Relaxed structures from a DFT study of a Ge vacancy near the interface of Al2O3 on Ge(001)

They can include metastable forms and reference structures, such as a clean host or a free molecule. Learned potentials proposed many of the starting structures, and made any amorphous part.

A periodic cell (Al52Ge95H4O90, charge +2), relaxed in r2SCAN:
241
Lattice="11.3521 0 0 0 11.3521 0 0.9681 0.4424 29.8057" pbc="T T T"
O 8.533 8.772 0.103
Ge 5.016 10.599 0.418
Ge 2.074 1.974 0.525
Ge 4.405 4.25 0.47
Ge 7.492 1.449 0.677
Ge 10.597 4.905 0.714
Ge 1.08 6.566 0.799
Ge 7.469 7.472 0.829
Ge 9.885 9.734 0.87
Ge 3.369 0.355 1.911
Ge 5.996 2.973 1.932
Ge 0.318 3.077 1.912
Ge 3.098 5.785 1.95
Ge 5.843 8.835 1.98
Ge 8.87 5.89 2.105
Ge 0.271 8.512 2.08
Ge 8.795 0.1 2.202
Ge 1.777 10.163 3.222
Ge 4.484 7.299 3.329
Ge 10.309 1.599 3.376
Ge 7.361 4.456 3.37
Ge 4.657 1.645 3.51
Ge 1.779 4.358 3.456
Ge 7.346 10.049 3.539
Ge 10.2 7.284 3.618
Ge 0.389 0.184 4.782
Ge 8.835 3.022 4.782
Ge 5.959 5.909 4.784
Ge 3.109 8.731 4.776
Ge 6.005 0.18 4.929
Ge 3.187 3.018 4.922
Ge 0.346 5.797 4.878
Ge 8.8 8.703 4.991
Ge 1.714 7.308 6.24
Ge 1.763 1.576 6.28
Ge 7.449 1.627 6.267
Ge 10.238 4.42 6.25
Ge 4.581 4.518 6.275
Ge 7.359 7.261 6.309
Ge 4.536 10.108 6.254
Ge 10.281 10.17 6.262
Ge 3.168 0.17 7.709
Ge 8.869 0.219 7.707
Ge 0.322 3.013 7.678
Ge 6.016 3.062 7.659
Ge 8.835 5.843 7.679
Ge 3.157 5.938 7.716
Ge 0.315 8.71 7.691
Ge 5.954 8.714 7.702
Ge 4.596 1.634 9.079
Ge 10.269 1.641 9.12
Ge 7.428 4.449 9.094
Ge 1.723 4.477 9.078
Ge 10.235 7.285 9.1
Ge 1.731 10.133 9.11
Ge 7.406 10.127 9.092
Ge 4.545 7.382 9.183
Ge 0.367 0.215 10.528
Ge 6.022 0.24 10.535
Ge 3.135 3.006 10.512
Ge 8.849 3.042 10.529
Ge 6.004 5.888 10.471
Ge 11.692 5.895 10.544
Ge 8.813 8.709 10.536
Ge 3.136 8.844 10.65
Ge 4.601 4.449 11.831
Ge 10.3 4.415 11.923
Ge 7.354 7.284 11.935
Ge 10.294 10.137 11.882
Ge 1.834 1.519 11.998
Ge 7.459 1.638 11.96
Ge 1.724 7.347 11.994
Ge 4.514 10.42 12.107
Ge 5.899 2.987 13.324
Ge 3.213 5.835 13.273
Ge 8.849 5.825 13.334
Ge 5.856 8.741 13.341
Ge 11.651 2.891 13.405
Ge 11.666 8.822 13.423
Ge 8.914 11.515 13.363
Ge 4.477 1.186 14.353
Ge 1.836 4.342 14.626
Ge 7.401 10.078 14.631
Ge 7.456 4.32 14.716
Ge 10.225 7.316 14.692
Ge 1.872 10.315 14.712
Ge 4.438 7.298 14.791
Ge 10.247 1.514 14.99
Ge 6.284 0.433 15.88
Ge 11.751 5.842 15.851
Ge 3.091 2.673 16.031
Ge 6.261 6.073 15.986
Ge 8.59 8.552 16.065
Ge 2.61 8.422 16.21
Ge 7.747 2.434 16.417
Ge 0.647 0.352 16.617
O 7.487 7.215 16.664
O 1.443 7.009 16.87
H 10.99 5.098 16.96
O 1.726 1.869 17.067
H 5.721 11.509 17.269
O 6.328 3.106 17.352
O 9.104 9.484 17.412
O 3.502 9.12 17.502
O 3.587 3.448 17.573
O 5.776 5.821 17.703
O 8.649 2.247 18.018
O 11.732 10.951 18.123
O 6.435 9.115 18.177
Al 5.207 4.199 18.375
Al 1.818 3.105 18.559
Al 0.979 6.706 18.63
Al 6.565 7.326 18.573
Al 4.741 9.145 18.687
O 1.674 5.026 18.793
Al 7.017 2.356 19.002
O 11.381 3.005 18.961
Al 8.347 9.331 19.015
O 5.773 1.19 19.152
O 1.263 8.276 19.223
O 10.731 6.154 19.332
O 8.116 7.54 19.394
Al 11.688 9.72 19.439
Al 9.84 2.166 19.532
O 5.022 7.643 19.571
O 6.559 3.905 19.695
O 4.332 4.742 19.796
O 10.048 9.112 19.856
O 4.429 10.358 19.932
Al 11.175 4.522 20.031
O 7.687 10.611 20.051
O 2.476 2.955 20.204
Al 6 11.239 20.209
O 8.083 1.854 20.347
Al 2.685 4.871 20.335
Al 9.769 7.38 20.342
O 10.232 0.648 20.544
O 9.741 3.689 20.667
O 1.334 10.658 20.718
Al 5.599 4.394 21.121
O 2.934 6.522 21.079
Al 3.076 10.44 21.102
O 1.04 4.915 21.273
Al 4.496 7.46 21.268
Al 8.505 11.622 21.365
Al 8.396 3.08 21.62
Al 11.586 0.412 21.657
O 5.638 6.091 21.677
O 11.152 7.328 21.722
O 8.758 6.931 21.822
Al 2.697 2.349 21.866
Al 1.381 6.564 21.933
O 3.432 0.621 22.018
O 4.537 3.277 22.042
O 3.49 8.948 22.004
O 6.255 11.512 21.974
O 6.228 8.48 22.106
O 0.936 1.87 22.312
O 7.237 4.172 22.328
Al 7.052 6.945 22.281
O 8.805 1.632 22.576
O 8.476 10.302 22.687
Al 4.899 0.579 23.056
Al 10.021 7.07 23.063
Al 6.744 9.825 23.123
O 11.243 10.858 23.157
O 2.554 3.22 23.484
O 1.717 6.663 23.59
Al 4.275 3.439 23.797
Al 3.838 9.037 23.757
O 5.099 10.352 23.858
Al 0.875 2.67 24.043
O 7.374 6.409 23.953
Al 9.736 10.218 23.981
Al 7.098 4.551 24.097
O 10.374 5.759 24.24
O 9.991 8.426 24.183
O 4.822 1.813 24.303
Al 8.855 1.805 24.29
O 10.279 2.87 24.431
O 4.436 7.575 24.383
O 5.291 4.745 24.514
Al 1.031 10.879 24.549
O 7.365 2.733 24.584
O 2.575 9.989 24.636
Al 12.124 5.894 24.731
O 7.127 9.092 24.846
O 1.301 1.202 25.038
O 9.016 11.542 25.008
O 0.867 4.208 25.186
Al 9.925 4.377 25.401
Al 4.905 6.316 25.429
Al 7.641 7.438 25.372
O 11.212 10.038 25.591
O 8.146 4.692 25.677
Al 10.723 8.229 25.946
Al 5.163 1.459 26.048
O 12.022 6.952 26.15
O 6.567 11.718 26.188
Al 7.293 3.224 26.342
Al 6.414 9.958 26.278
O 3.715 0.555 26.445
O 9.043 7.616 26.415
Al 3.238 10.122 26.358
O 6.339 6.865 26.475
O 2.766 3.065 26.644
Al 2.112 1.414 26.72
O 3.777 5.854 26.715
Al 8.386 11.663 26.745
O 5.635 2.974 26.825
O 8.495 2.131 26.948
Al 0.918 3.815 26.962
O 2.762 8.485 26.965
O 4.876 9.589 26.98
O 10.452 4.031 27.057
O 1.695 10.952 27.231
Al 2.158 6.805 27.264
O 7.905 9.948 27.338
Al 11.263 10.553 27.433
O 11.943 2.139 27.486
Al 3.488 4.311 27.588
O 9.98 11.724 27.588
O 10.711 8.886 27.669
Al 10.145 2.256 27.762
O 1.794 5.055 27.875
Al 8.979 8.652 27.931
Al 6.404 6.82 28.277
Al 3.899 8.61 28.428
O 6.271 5.181 28.879
O 8.011 7.462 28.915
H 5.535 10.565 28.868
O 2.619 1.354 29.023
O 2.567 7.309 28.971
Al 2.147 11.034 28.993
O 5.259 7.779 29.086
H 10.969 5.07 29.153
O 11.779 10.791 29.308
O 9.642 2.598 29.443
O 3.981 3.767 29.37
O 3.302 9.906 29.468
O 7.326 0.768 29.686

A periodic cell (Al52Ge95H4O90, charge +2), relaxed in r2SCAN:
241
Lattice="11.3521 0 0 0 11.3521 0 0.9681 0.4424 29.8057" pbc="T T T"
O 8.561 8.728 0.11
Ge 5.045 10.548 0.432
Ge 2.102 1.949 0.514
Ge 4.429 4.207 0.463
Ge 7.523 1.404 0.685
Ge 10.622 4.849 0.718
Ge 1.1 6.523 0.797
Ge 7.492 7.426 0.834
Ge 9.914 9.694 0.865
Ge 3.386 0.305 1.904
Ge 0.349 3.025 1.921
Ge 6.02 2.928 1.955
Ge 3.123 5.736 1.966
Ge 5.872 8.787 1.998
Ge 8.895 5.834 2.109
Ge 0.305 8.469 2.094
Ge 8.828 0.049 2.225
Ge 1.815 10.114 3.233
Ge 4.521 7.238 3.341
Ge 10.35 1.541 3.388
Ge 7.401 4.397 3.388
Ge 4.677 1.574 3.509
Ge 1.807 4.3 3.461
Ge 7.379 9.989 3.549
Ge 10.232 7.227 3.62
Ge 0.421 0.117 4.811
Ge 8.879 2.962 4.81
Ge 5.992 5.844 4.815
Ge 3.145 8.67 4.797
Ge 6.035 0.121 4.95
Ge 3.214 2.947 4.937
Ge 0.373 5.731 4.897
Ge 8.823 8.634 5.01
Ge 1.763 7.222 6.244
Ge 1.798 1.507 6.309
Ge 7.497 1.549 6.282
Ge 10.29 4.343 6.289
Ge 4.622 4.423 6.278
Ge 7.403 7.185 6.344
Ge 4.59 10.026 6.279
Ge 10.305 10.093 6.274
Ge 8.895 0.139 7.745
Ge 0.365 2.94 7.734
Ge 6.068 2.985 7.69
Ge 3.207 5.839 7.724
Ge 8.873 5.756 7.721
Ge 0.335 8.614 7.684
Ge 3.219 11.444 7.731
Ge 6.005 8.634 7.757
Ge 4.673 1.547 9.095
Ge 1.813 4.378 9.128
Ge 10.286 7.187 9.13
Ge 1.77 10.005 9.064
Ge 10.304 1.545 9.168
Ge 7.472 4.36 9.151
Ge 4.606 7.232 9.194
Ge 7.439 10.07 9.165
Ge 0.446 11.465 10.492
Ge 3.249 2.917 10.556
Ge 8.852 2.923 10.606
Ge 0.394 5.787 10.578
Ge 6.06 5.782 10.571
Ge 8.866 8.619 10.572
Ge 3.159 8.677 10.578
Ge 6.008 11.489 10.638
Ge 2.056 1.273 11.946
Ge 10.401 10.037 11.857
Ge 4.708 4.304 11.978
Ge 10.368 4.282 11.956
Ge 1.781 7.243 12.013
Ge 7.39 7.246 12.015
Ge 4.263 10.346 12.03
Ge 7.47 1.528 12.1
Ge 3.284 5.756 13.315
Ge 0.477 2.71 13.357
Ge 8.982 5.805 13.373
Ge 0.467 8.819 13.449
Ge 5.754 8.765 13.353
Ge 9.061 11.404 13.351
Ge 6.106 3.002 13.597
Ge 1.869 4.255 14.621
Ge 7.456 10.024 14.553
Ge 10.345 7.328 14.696
Ge 2.149 10.206 14.732
Ge 4.553 7.174 14.848
Ge 7.746 4.311 14.868
Ge 10.535 1.326 14.959
Ge 5.36 2.081 15.862
Ge 11.795 5.792 15.862
Ge 6.402 6 16.03
Ge 8.642 8.515 16.047
Ge 7.022 0.407 16.139
Ge 8.659 2.324 16.16
Ge 3.045 2.749 16.191
Ge 2.729 8.294 16.2
Ge 0.86 11.551 16.576
O 7.565 7.203 16.716
O 1.48 6.949 16.898
H 11.017 5.048 16.961
O 5.977 3.244 17.146
O 1.763 1.823 17.16
O 9.105 9.488 17.388
O 3.451 9.105 17.534
H 7.171 11.322 17.569
O 3.364 3.669 17.694
O 5.747 5.899 17.718
O 8.719 2.473 17.98
O 6.384 9.139 18.111
O 11.705 10.921 18.087
Al 5.043 4.322 18.372
Al 1.765 3.151 18.629
Al 0.928 6.752 18.646
Al 6.548 7.386 18.567
Al 4.717 9.184 18.682
Al 7.02 2.473 18.809
O 5.802 1.259 18.883
O 1.554 5.08 18.929
O 11.355 3.052 18.992
Al 8.358 9.379 19.001
O 10.672 6.221 19.35
O 1.244 8.3 19.259
O 8.077 7.617 19.427
Al 11.679 9.752 19.429
Al 9.827 2.238 19.556
O 6.458 3.954 19.568
O 5.017 7.708 19.597
O 4.256 4.824 19.849
O 10.029 9.167 19.861
O 4.409 10.463 19.873
O 7.638 10.676 19.975
Al 11.171 4.601 20.055
Al 5.966 11.387 20.052
O 8.04 1.965 20.243
O 2.429 3.011 20.267
Al 2.619 4.921 20.426
Al 9.737 7.44 20.354
O 10.169 0.712 20.548
O 9.732 3.76 20.692
O 1.314 10.711 20.706
Al 5.563 4.411 21.084
O 2.904 6.575 21.143
Al 3.067 10.499 21.068
Al 4.479 7.482 21.271
Al 8.321 0.35 21.352
O 0.982 4.981 21.372
Al 11.529 0.444 21.637
Al 8.359 3.133 21.573
O 5.612 6.101 21.669
O 11.125 7.418 21.747
O 6.277 0.459 21.765
O 8.749 6.928 21.825
Al 2.668 2.355 21.889
O 3.436 0.66 21.997
O 4.534 3.284 22.037
Al 1.345 6.648 21.972
O 3.503 9.009 21.969
O 6.236 8.461 22.133
O 0.912 1.875 22.33
O 7.196 4.209 22.292
Al 7.043 6.914 22.265
O 8.733 1.69 22.538
O 8.384 10.356 22.698
Al 4.978 0.679 22.94
Al 9.999 7.097 23.073
O 11.213 10.872 23.141
Al 6.77 9.712 23.219
O 2.544 3.236 23.494
O 1.68 6.753 23.632
Al 3.871 9.115 23.712
O 5.173 10.427 23.722
Al 4.268 3.457 23.789
Al 0.857 2.684 24.041
O 7.366 6.412 23.951
Al 9.707 10.25 23.95
Al 7.076 4.562 24.083
O 9.928 8.46 24.189
O 4.839 1.831 24.273
Al 8.836 1.832 24.253
O 10.355 5.791 24.254
O 10.261 2.887 24.419
O 4.45 7.656 24.385
O 5.272 4.777 24.5
Al 1.03 10.892 24.519
O 7.355 2.761 24.58
O 2.603 10.031 24.612
Al 12.106 5.918 24.74
O 7.11 9.063 24.907
O 1.284 1.212 25.034
O 9.011 11.574 24.99
O 0.845 4.227 25.182
Al 9.918 4.39 25.4
Al 4.888 6.357 25.409
Al 7.65 7.397 25.398
O 11.235 10.04 25.578
O 8.136 4.712 25.678
Al 10.714 8.247 25.944
Al 5.165 1.461 26.013
O 12.001 6.956 26.173
O 6.567 11.714 26.187
Al 7.284 3.244 26.343
Al 6.425 9.959 26.334
Al 3.232 10.127 26.349
O 3.717 0.562 26.423
O 9.046 7.61 26.435
O 6.328 6.853 26.481
O 2.761 3.073 26.62
Al 2.114 1.42 26.705
O 3.765 5.867 26.69
Al 8.389 11.683 26.733
O 5.619 2.983 26.804
O 8.477 2.146 26.965
Al 0.92 3.821 26.956
O 2.753 8.491 26.966
O 4.868 9.596 26.987
O 10.447 4.031 27.056
O 1.701 10.959 27.226
Al 2.152 6.807 27.261
O 7.922 9.963 27.36
Al 11.27 10.567 27.412
O 11.949 2.148 27.487
Al 3.502 4.309 27.561
O 9.99 11.74 27.56
O 10.708 8.909 27.662
Al 10.148 2.263 27.756
O 1.806 5.053 27.873
Al 8.986 8.653 27.946
Al 6.402 6.808 28.281
Al 3.893 8.609 28.427
O 6.29 5.166 28.88
O 8.008 7.456 28.918
H 5.567 10.516 28.881
O 2.634 1.347 29.005
O 2.566 7.305 28.972
Al 2.15 11.031 28.986
O 5.251 7.768 29.078
H 10.995 5.013 29.158
O 11.781 10.791 29.306
O 4.001 3.747 29.355
O 9.658 2.572 29.451
O 3.301 9.904 29.472
O 7.355 0.72 29.707

A periodic cell (Al52Ge95H4O90, charge +1, net moment 1 μB), relaxed in r2SCAN:
241
Lattice="11.3521 0 0 0 11.3521 0 0.9681 0.4424 29.8057" pbc="T T T"
O 8.545 8.727 0.101
Ge 5.039 10.55 0.445
Ge 2.087 1.95 0.52
Ge 4.415 4.209 0.474
Ge 7.506 1.406 0.693
Ge 10.617 4.856 0.738
Ge 1.094 6.527 0.809
Ge 7.48 7.427 0.84
Ge 9.901 9.694 0.871
Ge 3.377 0.309 1.907
Ge 6.005 2.925 1.946
Ge 0.337 3.023 1.93
Ge 3.111 5.734 1.965
Ge 5.864 8.787 2.004
Ge 8.881 5.839 2.115
Ge 0.284 8.468 2.089
Ge 8.814 0.051 2.214
Ge 1.8 10.111 3.238
Ge 4.508 7.238 3.348
Ge 10.337 1.538 3.395
Ge 7.386 4.394 3.39
Ge 4.669 1.577 3.517
Ge 1.8 4.296 3.471
Ge 10.225 7.224 3.629
Ge 7.374 9.99 3.556
Ge 0.409 0.119 4.81
Ge 8.864 2.961 4.806
Ge 5.982 5.843 4.811
Ge 3.133 8.67 4.794
Ge 6.027 0.119 4.945
Ge 3.205 2.945 4.938
Ge 0.363 5.731 4.893
Ge 8.814 8.635 5.004
Ge 1.752 7.222 6.249
Ge 1.789 1.504 6.315
Ge 7.484 1.551 6.286
Ge 10.279 4.341 6.287
Ge 4.614 4.423 6.282
Ge 7.395 7.184 6.341
Ge 4.579 10.027 6.279
Ge 10.295 10.091 6.277
Ge 8.886 0.14 7.74
Ge 0.353 2.941 7.73
Ge 6.057 2.986 7.685
Ge 3.198 5.84 7.716
Ge 8.864 5.757 7.717
Ge 0.325 8.615 7.68
Ge 5.997 8.633 7.749
Ge 3.211 11.442 7.731
Ge 4.667 1.545 9.1
Ge 1.801 4.383 9.128
Ge 7.464 4.36 9.147
Ge 10.274 7.189 9.13
Ge 1.76 10.004 9.068
Ge 10.292 1.547 9.166
Ge 4.601 7.228 9.186
Ge 7.435 10.065 9.16
Ge 3.231 2.915 10.548
Ge 0.437 11.47 10.491
Ge 8.841 2.926 10.603
Ge 0.386 5.793 10.575
Ge 6.051 5.781 10.564
Ge 8.86 8.62 10.569
Ge 3.162 8.677 10.572
Ge 6.006 11.484 10.629
Ge 10.354 4.291 11.948
Ge 10.393 10.04 11.863
Ge 2.035 1.282 11.951
Ge 4.692 4.305 11.971
Ge 7.382 7.244 12.007
Ge 1.775 7.253 12.013
Ge 4.274 10.338 12.02
Ge 7.464 1.526 12.101
Ge 3.273 5.756 13.301
Ge 5.751 8.761 13.344
Ge 9.052 11.412 13.343
Ge 0.454 2.716 13.353
Ge 8.972 5.808 13.369
Ge 0.465 8.826 13.445
Ge 6.097 3.01 13.581
Ge 7.448 10.025 14.545
Ge 1.857 4.257 14.612
Ge 10.336 7.335 14.689
Ge 2.151 10.217 14.742
Ge 4.546 7.169 14.837
Ge 7.737 4.311 14.863
Ge 10.528 1.323 14.964
Ge 5.347 2.09 15.845
Ge 11.787 5.797 15.85
Ge 6.391 5.999 16.018
Ge 8.632 8.518 16.038
Ge 7.005 0.415 16.122
Ge 8.651 2.325 16.148
Ge 3.031 2.752 16.183
Ge 2.734 8.297 16.187
Ge 0.848 11.538 16.57
O 7.546 7.209 16.715
O 1.472 6.952 16.892
H 11.009 5.054 16.951
O 1.754 1.827 17.159
O 5.965 3.237 17.151
O 9.095 9.482 17.389
O 3.45 9.096 17.536
H 7.14 11.336 17.556
O 3.353 3.673 17.689
O 5.736 5.896 17.712
O 8.705 2.469 17.976
O 6.384 9.143 18.123
O 11.679 10.939 18.095
Al 5.031 4.32 18.366
Al 1.754 3.145 18.618
Al 0.914 6.754 18.632
Al 6.543 7.38 18.553
Al 4.713 9.182 18.683
Al 7.004 2.471 18.8
O 5.782 1.261 18.898
O 1.539 5.08 18.925
O 11.344 3.051 18.989
Al 8.337 9.378 18.994
O 10.66 6.221 19.346
O 1.223 8.301 19.255
O 8.066 7.611 19.425
Al 11.659 9.756 19.42
Al 9.812 2.237 19.546
O 6.449 3.954 19.566
O 5.011 7.702 19.595
O 4.245 4.822 19.846
O 10.012 9.169 19.862
O 4.401 10.456 19.878
Al 11.16 4.601 20.046
O 7.628 10.675 19.978
Al 5.956 11.384 20.056
O 8.027 1.963 20.24
O 2.417 3.01 20.262
Al 9.724 7.441 20.349
Al 2.605 4.921 20.415
O 10.158 0.714 20.55
O 9.719 3.76 20.685
O 1.302 10.709 20.706
Al 5.552 4.411 21.079
O 2.891 6.574 21.136
Al 3.054 10.496 21.068
Al 8.317 0.35 21.348
Al 4.467 7.48 21.266
O 0.97 4.979 21.366
Al 11.52 0.444 21.635
Al 8.346 3.132 21.566
O 5.598 6.1 21.67
O 11.113 7.417 21.745
O 6.266 0.452 21.771
O 8.737 6.929 21.823
Al 2.659 2.357 21.884
O 3.425 0.659 21.996
O 4.525 3.283 22.035
Al 1.332 6.645 21.966
O 3.491 9.005 21.97
O 6.226 8.461 22.132
O 0.904 1.875 22.329
O 7.187 4.211 22.289
Al 7.031 6.914 22.263
O 8.72 1.692 22.536
O 8.377 10.355 22.697
Al 4.965 0.675 22.941
Al 9.987 7.098 23.07
O 11.205 10.876 23.142
Al 6.759 9.714 23.217
O 2.535 3.236 23.491
O 1.669 6.749 23.626
Al 3.858 9.111 23.715
O 5.159 10.423 23.722
Al 4.259 3.455 23.788
O 7.355 6.413 23.949
Al 0.848 2.685 24.041
Al 9.699 10.251 23.951
Al 7.064 4.564 24.08
O 10.344 5.79 24.249
O 9.918 8.46 24.187
O 4.827 1.828 24.272
Al 8.825 1.833 24.251
O 10.251 2.888 24.413
O 4.435 7.65 24.385
O 5.26 4.776 24.499
Al 1.019 10.897 24.524
O 7.344 2.763 24.573
O 2.591 10.033 24.612
Al 12.094 5.92 24.738
O 7.098 9.061 24.905
O 1.275 1.217 25.037
O 9 11.574 24.986
O 0.834 4.229 25.178
Al 9.906 4.39 25.394
Al 4.873 6.355 25.414
Al 7.636 7.396 25.4
O 11.22 10.043 25.577
O 8.125 4.713 25.672
Al 10.698 8.249 25.945
Al 5.156 1.458 26.013
O 11.985 6.961 26.167
O 6.558 11.71 26.181
Al 7.276 3.242 26.337
Al 6.414 9.955 26.335
O 3.705 0.566 26.423
O 9.033 7.612 26.436
Al 3.219 10.131 26.352
O 6.315 6.848 26.481
O 2.747 3.08 26.629
Al 2.104 1.425 26.717
O 3.746 5.869 26.693
Al 8.379 11.68 26.731
O 5.617 2.974 26.799
O 8.471 2.144 26.948
Al 0.9 3.824 26.955
O 10.431 4.034 27.049
O 2.735 8.495 26.962
O 4.854 9.594 26.976
O 1.688 10.964 27.224
Al 2.13 6.815 27.266
O 7.912 9.961 27.357
Al 11.259 10.566 27.42
O 11.933 2.151 27.486
Al 3.471 4.322 27.58
O 9.978 11.74 27.558
O 10.697 8.908 27.659
Al 10.131 2.263 27.76
O 1.778 5.062 27.869
Al 8.976 8.653 27.958
Al 6.389 6.805 28.286
Al 3.873 8.606 28.428
O 6.27 5.165 28.881
O 7.994 7.452 28.919
H 5.559 10.504 28.9
O 2.617 1.352 29.003
O 2.548 7.308 28.972
Al 2.134 11.035 28.99
O 5.236 7.77 29.069
H 10.992 5.017 29.177
O 11.766 10.789 29.302
O 9.634 2.574 29.445
O 3.977 3.756 29.356
O 3.288 9.907 29.462
O 7.343 0.721 29.699

A periodic cell (Al52Ge95H4O90, charge -2), relaxed in r2SCAN:
241
Lattice="11.3521 0 0 0 11.3521 0 0.9681 0.4424 29.8057" pbc="T T T"
O 8.521 8.778 0.077
Ge 5.02 10.589 0.442
Ge 2.069 1.969 0.523
Ge 4.403 4.243 0.482
Ge 7.496 1.431 0.705
Ge 10.596 4.891 0.739
Ge 1.078 6.553 0.814
Ge 7.464 7.471 0.83
Ge 9.884 9.73 0.875
Ge 3.353 0.337 1.906
Ge 0.301 3.042 1.917
Ge 5.984 2.951 1.921
Ge 3.08 5.75 1.961
Ge 5.832 8.813 1.989
Ge 8.848 5.873 2.102
Ge 0.244 8.488 2.075
Ge 8.78 0.073 2.211
Ge 1.754 10.139 3.235
Ge 4.468 7.269 3.342
Ge 10.293 1.567 3.399
Ge 7.341 4.428 3.377
Ge 4.641 1.615 3.511
Ge 1.762 4.313 3.468
Ge 10.19 7.246 3.627
Ge 7.334 10.012 3.557
Ge 0.361 0.147 4.8
Ge 8.807 2.989 4.789
Ge 5.934 5.87 4.794
Ge 3.086 8.698 4.777
Ge 5.98 0.143 4.925
Ge 3.165 2.965 4.924
Ge 0.317 5.756 4.876
Ge 8.77 8.655 4.988
Ge 1.696 7.254 6.244
Ge 1.742 1.528 6.305
Ge 7.42 1.582 6.28
Ge 10.221 4.369 6.267
Ge 4.558 4.456 6.278
Ge 7.343 7.211 6.325
Ge 4.519 10.065 6.266
Ge 10.24 10.117 6.274
Ge 8.813 0.161 7.72
Ge 0.286 2.962 7.695
Ge 5.986 3.013 7.673
Ge 8.805 5.785 7.695
Ge 3.13 5.869 7.7
Ge 0.271 8.647 7.674
Ge 5.934 8.661 7.714
Ge 3.142 11.464 7.724
Ge 4.588 1.57 9.098
Ge 10.226 1.57 9.131
Ge 1.709 4.41 9.106
Ge 7.4 4.395 9.125
Ge 10.201 7.223 9.119
Ge 1.692 10.038 9.089
Ge 7.357 10.083 9.145
Ge 4.523 7.282 9.155
Ge 3.109 2.927 10.518
Ge 5.97 5.835 10.508
Ge 11.686 11.501 10.494
Ge 8.79 2.952 10.556
Ge 11.658 5.825 10.564
Ge 8.783 8.645 10.556
Ge 3.133 8.744 10.584
Ge 5.927 11.498 10.611
Ge 10.255 4.329 11.938
Ge 4.594 4.351 11.864
Ge 10.285 10.069 11.884
Ge 1.907 1.31 11.978
Ge 7.404 1.562 12.03
Ge 1.705 7.301 11.978
Ge 7.299 7.266 11.986
Ge 4.212 10.416 12.101
Ge 3.179 5.772 13.234
Ge 11.676 2.772 13.39
Ge 5.888 2.953 13.426
Ge 8.792 5.75 13.379
Ge 5.749 8.816 13.35
Ge 11.71 8.81 13.431
Ge 8.919 11.435 13.355
Ge 4.506 1.17 14.539
Ge 1.802 4.289 14.608
Ge 10.202 7.307 14.642
Ge 4.465 7.21 14.746
Ge 7.315 10.141 14.677
Ge 2.048 10.275 14.689
Ge 7.473 4.241 14.838
Ge 10.329 1.39 14.993
Ge 11.729 5.838 15.817
Ge 6.476 0.695 15.964
Ge 3.096 2.664 16.004
Ge 6.277 6.043 15.954
Ge 8.557 8.551 16.019
Ge 2.715 8.363 16.134
Ge 8.373 2.329 16.181
Ge 0.759 11.588 16.524
O 7.48 7.199 16.683
O 1.431 7.007 16.839
H 11 5.1 16.957
O 1.754 1.835 17.055
H 6.178 0.28 17.398
O 9.107 9.445 17.391
O 6.22 3.293 17.521
O 3.414 3.592 17.538
O 3.527 9.068 17.491
O 5.64 5.923 17.659
O 8.753 2.439 17.946
O 11.721 10.934 18.084
Al 4.977 4.288 18.166
O 6.451 9.128 18.158
Al 1.828 3.115 18.52
Al 6.571 7.335 18.514
Al 0.985 6.721 18.592
Al 4.762 9.158 18.668
O 1.718 5.081 18.83
Al 7.012 2.482 18.893
O 11.432 3.035 18.963
Al 8.33 9.329 18.981
O 1.269 8.269 19.247
O 5.754 1.341 19.287
O 10.745 6.164 19.335
O 8.109 7.538 19.388
Al 11.696 9.729 19.388
Al 9.878 2.196 19.491
O 5.054 7.675 19.585
O 4.465 4.683 19.784
O 10.052 9.119 19.842
O 4.45 10.391 19.9
Al 11.195 4.535 20.041
O 7.67 10.592 20.048
O 8.198 1.756 20.132
O 6.948 3.832 20.1
O 2.522 2.974 20.184
Al 6.014 11.304 20.197
Al 2.762 4.868 20.316
Al 9.768 7.39 20.319
O 10.307 0.655 20.551
O 9.755 3.697 20.638
O 1.372 10.657 20.697
O 2.997 6.502 21.097
Al 3.108 10.459 21.072
Al 5.663 4.408 21.152
Al 8.573 0.321 21.264
Al 8.187 3.199 21.342
O 1.081 4.902 21.284
Al 4.542 7.486 21.271
Al 11.646 0.41 21.64
O 5.643 6.105 21.698
O 11.176 7.32 21.726
O 8.768 6.966 21.828
Al 2.72 2.383 21.854
Al 1.411 6.55 21.915
O 3.432 0.641 22.016
O 3.516 8.973 21.999
O 6.209 11.468 21.987
O 4.543 3.328 22.06
O 6.235 8.472 22.139
O 0.97 1.877 22.308
Al 7.069 6.926 22.306
O 8.612 1.739 22.439
O 7.303 4.277 22.46
O 8.499 10.357 22.644
Al 4.884 0.585 23.066
Al 10.036 7.091 23.055
Al 6.752 9.879 23.069
O 11.266 10.882 23.152
O 2.561 3.238 23.494
O 1.728 6.657 23.584
Al 4.282 3.474 23.807
Al 3.848 9.059 23.755
Al 9.734 10.259 23.947
O 5.095 10.37 23.89
Al 0.876 2.679 24.023
O 7.375 6.457 24
Al 8.804 1.86 24.138
Al 7.116 4.587 24.165
O 10.37 5.785 24.249
O 10 8.46 24.169
O 4.819 1.837 24.299
O 10.266 2.873 24.376
O 4.42 7.6 24.408
O 7.353 2.742 24.644
O 5.289 4.772 24.555
O 2.573 10.006 24.635
Al 1.035 10.904 24.553
Al 12.118 5.91 24.725
O 7.147 9.152 24.831
O 9.014 11.619 24.945
O 1.301 1.226 25.048
O 0.842 4.217 25.176
Al 9.932 4.365 25.377
Al 4.909 6.345 25.447
Al 7.638 7.506 25.381
O 11.213 10.064 25.588
O 8.161 4.699 25.719
Al 10.718 8.259 25.936
Al 5.167 1.489 26.041
O 12.022 6.978 26.139
O 6.57 0.4 26.172
Al 6.416 9.999 26.262
O 3.72 0.577 26.436
Al 7.299 3.229 26.383
O 9.045 7.66 26.415
Al 3.248 10.14 26.355
O 6.341 6.908 26.484
O 2.763 3.088 26.636
Al 2.121 1.432 26.74
O 3.783 5.877 26.732
Al 8.397 11.709 26.699
O 5.623 2.997 26.84
Al 0.914 3.821 26.954
O 10.448 4.017 27.04
O 2.765 8.5 26.961
O 4.882 9.609 26.966
O 8.462 2.145 27.051
O 1.702 10.964 27.227
Al 2.152 6.822 27.267
O 7.92 9.988 27.312
Al 11.273 10.569 27.429
O 11.952 2.155 27.507
O 9.998 11.745 27.534
Al 3.487 4.326 27.594
O 10.72 8.906 27.663
Al 10.144 2.262 27.787
O 1.784 5.073 27.851
Al 8.982 8.693 27.946
Al 6.398 6.838 28.286
Al 3.881 8.615 28.434
O 6.261 5.2 28.884
O 8.001 7.484 28.9
H 5.548 10.551 28.89
O 2.637 1.359 28.992
O 2.544 7.322 28.971
Al 2.138 11.047 28.996
O 5.244 7.793 29.081
H 10.991 5.066 29.167
O 11.769 10.813 29.302
O 3.966 3.777 29.359
O 9.678 2.566 29.48
O 3.29 9.916 29.458
O 7.329 0.753 29.695
